Simulation summary

NiPdTi2Si4 (space group #6), -2.4% uniaxial strain along [010] by r²SCAN => d_max from Si to its first coordination shell 3.073 Å, average Poisson strain 1.458 %
TiHfSi4 (space group #22) by r²SCAN => d_max from Si to its first coordination shell 3.290 Å
GeH3BCl5NSi (space group #11), at 2 GPa by HSE06+D3 => d_max from Si to its first coordination shell 1.703 Å, ΔV/V_0 -16.30 %
SnGe2C3Si2 (space group #1) by HSE06 => d_max from Si to its first coordination shell 1.973 Å